Calculated properties

Calculations on tungsten on the hafnium site (W_Hf) in HfC [Fm3̄m, cubic] (rich limits set by the pure elements or spontaneous vacancies, ignoring other compounds) with r2SCAN (remark: not checked against measurements) yield a heat of solution of bulk tungsten at the Hf-rich limit of 1.22 eV and a heat of solution of bulk tungsten at the C-rich limit of -0.22 eV.

With r2SCAN, we obtain for an O atom (bonded to 1 In and 2 Zn at 1.92 to 2.06 Å) in amorphous 1:1:4 indium-gallium-zinc oxide (defect-free, quenched sample 5) (remark: such values missed their lab check; a learned potential made the glass) a ¹⁷O quadrupolar coupling constant C_Q of 3.82 MHz and a η (EFG) of 0.32.

With r2SCAN+rVV10, we obtain for a surface Cu atom (bonded to H and 7 Cu, and to Si of the adsorbate; 0.1 Å above the adsorbate-free surface's top heavy atom; one of 2 alike) beside the adsorbed product of the step SiH2Cl2 → SiH2Cl* + Cl* on clean (110) surface of copper (coverage 0.93 per nm²) (remark: the product may have lower forms) a Cu–H bond length of 1.68 Å, a length of the shortest copper–copper bond of 2.47 Å, a longest Cu–Cu bond length of 2.55 Å and a Cu–Si bond length to the adsorbate of 2.34 Å.

With r2SCAN, we obtain for an In atom (bonded to 6 O at 2.01 to 2.32 Å) in amorphous InGaO_x (In/Ga = 2/1) (defect-free, quenched sample 6) (remark: such values missed their lab check, which had only other elements; a learned potential made the glass) a quadrupole coupling constant C_Q of ¹¹⁵In of -368 MHz and a η (EFG) of 0.45.

With rev-vdW-DF2, we obtain for SiCl₄(ads) → SiCl₃(ads) + Cl(ads) on tetragonal WSi₂(112) (Si termination, Cl precoverage 8.0 nm⁻²) (1.24 nm² cell) (remark: this method missed its lab check on clean surfaces' barriers; the surface itself rearranges; the layer has a lower arrangement that the search missed; the barrier may be too high, as the path starts above the reactants' lowest state; the layer rearranges into a higher form than its reference, and a lower one may exist; may include a further rebuilding of the surface) a reaction barrier measured from the adsorbed reactant of 2.90 eV.

Calculations on an O atom (in C5HF6O2; bonded to C, and to Hf of the surface) of reacted hexafluoroacetylacetone (enol) (split into C5HF6O2 (on Hf) and H (on O)) on hydroxylated monoclinic HfO2(001), with 7.6 bridging OH per nm² (coverage 0.95 per nm²) with r2SCAN ΔSCF on r2SCAN+rVV10 geometries (remark: its lab check passed, but had no case like this; other products may be lower) yield an O 1s binding energy (referenced to the vacuum level of the adsorbate-free surface, calibrated to one measured line) of 537.04 eV, an oxygen 1s core-electron binding energy shift (ΔCEBE) from the same level in the substrate of 1.73 eV, an initial-state O 1s chemical shift referenced to the substrate signal of 0.99 eV and an O 1s final-state shift vs. the substrate line of 0.74 eV.

Calculations on interstitial H near the interface of SiO2 on relaxed Si0.25Ge0.75(001) (8.6 Å into the Si0.25Ge0.75 from interface 1, bonded to 1 Ge + 1 Si at charge +1, bonded to 1 Si at charge -1) with HISS (remark: one site in one model; shallow levels aren't counted) yield a charge state with minimum formation energy at the Si₀.₂₅Ge₀.₇₅ VBM of 1 e and a stable defect charge state at EF = EC of Si₀.₂₅Ge₀.₇₅ of -1 e.

With HSE06 ΔSCF on r2SCAN+rVV10 geometries, we obtain for an N atom (bonded to 2 H and N, and to Si of the surface) of intact adsorbed N2H4 on low-cristobalite SiO₂(101) with surface fluorine at an areal density of 4.9 nm⁻² (coverage 0.61 per nm²) (remark: not checked against measurements) a ΔEB(N 1s) relative to N coordinated by 2 H and one N in N₂H₄ gas of 2.07 eV.

With harmonic transition-state theory on RPBE//rev-vdW-DF2, we obtain for the reaction IrCp(CO)2* → Ir(cyclo[CCHCHCHCH])(CO)2* + H* on Ir(100) (remark: an adsorbate's ring lies on the surface, and has nearly left its metal; it probably has a faster way to split) a base-10 logarithm of the forward reaction rate constant in s⁻¹ at 200 °C of 6.7, a base-10 logarithm of the forward reaction rate constant in s⁻¹ at 300 °C of 7.8, a base-10 logarithm of the forward reaction rate constant in s⁻¹ at 400 °C of 8.6 and a log10 kb (s⁻¹ per site, unit coverages) at 300 °C of 1.2.

Calculations on the fourth transition state in the aqueous cleavage of the Si-O bond of Si(OH)2F-OSi(OH)3 (a cluster model of SiO2) by acid hydrolysis with H3O⁺ (4 further explicit waters, etchant at 1 mol/L, associative path; at this point: Si-O breaks) with ωB97M-V/SMD//B3LYP-D4 yield a Si-O Wiberg bond order (bond to the leaving group) of 0.21, an IAO charge on the central Si atom of 1.97 e and an IAO partial charge of the leaving oxygen atom of -0.87 e.

With binary-encounter-Bethe (BEB) theory on G0W0 levels//ωB97X-D3(BJ), we obtain for gaseous LaCp3 (name: tris(cyclopentadienyl)lanthanum) (remark: not checked against measurements) a total electron impact ionisation cross-section at 8 eV of 0.114 Å², a total electron impact ionisation cross-section at 10 eV of 2.08 Å², a total electron impact ionisation cross-section at 12 eV of 4.54 Å², a total electron impact ionisation cross-section at 15 eV of 9.74 Å², a total electron impact ionisation cross-section at 20 eV of 18.7 Å² and a total electron impact ionisation cross-section at 30 eV of 31.5 Å².

With r2SCAN, we obtain for an O atom (bonded to 3 Ga; 2.76 Å from the defect) at an O vacancy with one H 2.3 Å away (charge -1; as H on metal; the missing O was bonded to 1 In and 2 Ga; the metals nearest to the vacant site are Ga at 1.5 Å, Zn at 1.6 Å, Zn at 2.3 Å, Ga at 2.5 Å and Ga at 3.0 Å) in amorphous InGaZnO4 (remark: not checked against measurements; a learned potential made the glass; metals trap two of the electrons, and in HSE06 such forms are almost never as stable as charge +1; without the cell's charged background, about 0.2 eV higher per unit of positive charge; with the core hole its sign may differ) an initial-state O 1s core-level binding energy shift relative to the O average in the defect-free film of 0.25 eV and an initial-state O 1s core-level binding energy shift relative to the same atom in the defect-free structure of 0.17 eV.